Task: estimate the HSE06+BSE result for H5NBr2 in Imm2 (at the lattice parameters of H5NCl2).
Answer: lowest direct exciton binding energy 0.928 eV, lowest bright exciton energy 5.072 eV and BSE refractive index at 589 nm 1.910

Task: estimate the HSE06+BSE result for Sc2O2BrI in P4mm.
Answer: lowest direct exciton binding energy 0.519 eV, lowest bright exciton energy 3.285 eV and BSE refractive index at 589 nm 2.445

Task: estimate the HSE06+BSE result for rock-salt CaO in Fm-3m (+1.6% biaxial strain parallel to (111), zero out-of-plane strain).
Answer: lowest direct exciton binding energy 0.499 eV, lowest bright exciton energy 5.108 eV and BSE refractive index at 589 nm 2.043
Experiment gives unstrained CaO (Fm-3m) a refractive index of 1.837 (single crystal, at 589 nm, 298 K).

Task: estimate the HSE06+BSE result for RbN3 in P4/mmm.
Answer: lowest direct exciton binding energy 2.939 eV

Task: estimate the HSE06+BSE result for BaSi6N8O in Imm2.
Answer: lowest direct exciton binding energy 0.575 eV, lowest bright exciton energy 5.240 eV and BSE refractive index at 589 nm 2.099

Q: What does HSE06+BSE give for MnZrF6 in R-3?
A: The lowest direct exciton binding energy is 1.836 eV and the BSE refractive index at 589 nm is 1.452.

Q: What does HSE06+BSE give for GaRbH4 in F-43m ((111)-plane biaxial strain: +1%)?
A: The lowest direct exciton binding energy is 1.296 eV, the lowest bright exciton energy is 5.060 eV and the BSE refractive index at 589 nm is 1.836.

Task: estimate the HSE06+BSE result for NbGaBa2O6 in Fm-3m.
Answer: lowest direct exciton binding energy 0.827 eV and BSE refractive index at 589 nm 2.270

Task: estimate the HSE06+BSE result for ThCs2IBr5 in Cm (remark: doubtful).
Answer: lowest direct exciton binding energy 1.505 eV, lowest bright exciton energy 3.562 eV and BSE refractive index at 589 nm 2.006

Q: What does HSE06+BSE give for KCu2BiCl6 in R-3?
A: The lowest direct exciton binding energy is 0.947 eV and the lowest bright exciton energy is 2.513 eV.

Task: estimate the evGW+BSE result for ScYLi2I8 in C2/m.
Answer: lowest direct exciton binding energy 0.874 eV, lowest bright exciton energy 4.075 eV and BSE refractive index at 589 nm 1.987

Task: estimate the HSE06+BSE result for InSbF6 in C2/m.
Answer: lowest direct exciton binding energy 0.930 eV, lowest bright exciton energy 3.842 eV and BSE refractive index at 589 nm 1.831

Q: What does HSE06+BSE give for Mg2PN3 in Cmc2_1 ((100)-plane biaxial strain: +2%)?
A: The lowest direct exciton binding energy is 0.585 eV, the lowest bright exciton energy is 5.166 eV and the BSE refractive index at 589 nm is 2.135.

Task: estimate the HSE06+BSE result for NbLaCa2O6 in I4/m (remark: doubtful).
Answer: lowest direct exciton binding energy 0.741 eV and BSE refractive index at 589 nm 2.219

Task: estimate the HSE06+BSE result for M-type LuTaO4 in C2/c (remark: doubtful).
Answer: lowest direct exciton binding energy 0.835 eV and BSE refractive index at 589 nm 2.192

Q: What does HSE06+BSE give for K2MgH3F in Immm (+1% biaxial strain in the (001) plane)?
A: The lowest direct exciton binding energy is 0.864 eV, the lowest bright exciton energy is 4.133 eV and the BSE refractive index at 589 nm is 1.876.

Q: What does HSE06+BSE give for Rb2CaMgF6 in Fm-3m?
A: The lowest direct exciton binding energy is 1.430 eV and the BSE refractive index at 589 nm is 1.515.

Q: What does G0W0+BSE give for CaLi2I4 in C2/m?
A: The lowest direct exciton binding energy is 1.038 eV, the lowest bright exciton energy is 5.724 eV and the BSE refractive index at 589 nm is 1.863.

Task: estimate the HSE06+BSE result for TiMgNa2Se4 in I-4 (P = 1 GPa).
Answer: lowest direct exciton binding energy 1.114 eV and lowest bright exciton energy 2.253 eV

Q: What does HSE06+BSE give for BaV2O6 in C2/m?
A: The lowest direct exciton binding energy is 1.989 eV and the lowest bright exciton energy is 3.297 eV.

Task: estimate the HSE06+BSE result for Nb2AlLuO8 in Cm (remark: doubtful).
Answer: lowest direct exciton binding energy 0.782 eV, lowest bright exciton energy 4.518 eV and BSE refractive index at 589 nm 2.099

Q: What does HSE06+BSE give for SrMg2P2O8 in R-3 (on the lattice of BaMg2P2O8)?
A: The lowest direct exciton binding energy is 0.838 eV and the BSE refractive index at 589 nm is 1.700.

Task: estimate the HSE06+BSE result for C2INO in P-1 (on the lattice of C2BrNO).
Answer: lowest direct exciton binding energy 2.179 eV and lowest bright exciton energy 2.073 eV

Task: estimate the G0W0+BSE result for TaNaLi2S4 in P-42m ((001)-plane biaxial strain: +4.5%).
Answer: lowest direct exciton binding energy 2.269 eV, lowest bright exciton energy 4.284 eV and BSE refractive index at 589 nm 1.717